Calculated properties

a single Ta adatom on α-cristobalite SiO2(101) with 4.9 F per nm², unreacted with the surface by r²SCAN+rVV10 (remark: this method missed its lab check; rests on an intact structure that is metastable against reacting with the surface) => binding energy against the free atom (positive if bound) 0.23 eV
the sublimation Al2(C2H6NO)2(Et)4(s) → Al2(C2H6NO)2(Et)4(g) (C2H6NO has SMILES NCC[O-]), molecular crystal, space group P21/c, 2 formula units per primitive cell by rev-vdW-DF2 (remark: this method missed its lab check on differences between like compounds) => change in zero-point energy on sublimation -5.8 kJ/mol